Computed values

Q: What does DFT-LDA give for SnSiO₄ (C2) (+2% (010) biaxial strain) (remark: doubtful)?
A: The hole effective mass mh* harmonically averaged over directions is 6.223 mₑ.

Task: estimate the r²SCAN result for SnZrPb₂O₆ (Cm).
Answer: hole effective mass mh* harmonically averaged over directions 0.684 mₑ

Q: What does optB88-vdW give for Ba3Sn2O7 (I4/mmm) (remark: doubtful)?
A: The hole effective mass mh* harmonically averaged over directions is 1.519 mₑ.

Task: estimate the GGA-PBE result for SnHf₂SiO₈ (I4̄m2).
Answer: hole effective mass mh* harmonically averaged over directions 2.973 mₑ

Task: estimate the r2SCAN+rVV10 result for scheelite-type sodium perrhenate (+2.4% (001) biaxial strain) (remark: doubtful).
Answer: hole effective mass mh* harmonically averaged over directions 3.324 mₑ

Task: estimate the DFT-LDA result for cobalt aluminum oxide (Fd3̄m) (under uniaxial strain of -2.4% in the [110] direction) (remark: doubtful).
Answer: hole effective mass mh* harmonically averaged over directions 3.845 mₑ

Q: What does DFT-LDA give for α-gallium(III) oxide (under uniaxial strain of -2% in the [0001] direction)?
A: The hole effective mass mh* harmonically averaged over directions is 1.436 mₑ, the energy relative to the unstrained structure is 3.492 meV per atom and the applied uniaxial stress (σ > 0 for tension) is -5.843 GPa.

Task: estimate the revPBE result for W₂CuLi₂O₈ (P1̄) (remark: doubtful).
Answer: hole effective mass mh* harmonically averaged over directions 1.532 mₑ

Task: estimate the GGA-PBE result for ScIn2GaN4 (P3m1) (-1.2% biaxial strain in the (0001) plane).
Answer: hole effective mass mh* harmonically averaged over directions 0.610 mₑ, energy relative to the unstrained structure 3.487 meV per atom and average in-plane stress (σxx + σyy)/2 (tensile > 0) -3.108 GPa

Task: estimate the AM05 result for elpasolite Rb2KScF6 (Fm-3m) (remark: doubtful).
Answer: hole effective mass mh* harmonically averaged over directions 5.706 mₑ

Task: estimate the PW91 result for HgPdP₄ (Pc) (remark: doubtful: the gap is so narrow that the bands may be inverted).
Answer: hole effective mass mh* harmonically averaged over directions 0.646 mₑ

Q: What does rev-vdW-DF2 give for Sc₂Ge₂Se₅ (P3̄m1)?
A: The hole effective mass mh* harmonically averaged over directions is 0.685 mₑ.

Q: What does GGA-PBE give for Sn3Si2GeS12 (P1)?
A: The hole effective mass mh* harmonically averaged over directions is 1.842 mₑ.

Q: What does r²SCAN give for zinc-blende gallium(III) phosphide (under uniaxial strain of -2% in the [110] direction)?
A: The hole effective mass mh* harmonically averaged over directions is 0.240 mₑ, the energy relative to the unstrained structure is 4.060 meV per atom and the applied uniaxial stress (σ > 0 for tension) is -3.155 GPa.
In the lab, unstrained GaP (cubic, F-43m) shows a hole mass of 0.6 m_e.

Q: What does rev-vdW-DF2 give for ZrSi₂O₆ (C2)?
A: The hole effective mass mh* harmonically averaged over directions is 3.841 mₑ.

Q: What does PBE+D3 give for BrF3 (Cmc21) (+1% biaxial strain in the (001) plane, other dimensions held)?
A: The hole effective mass mh* harmonically averaged over directions is 2.161 mₑ.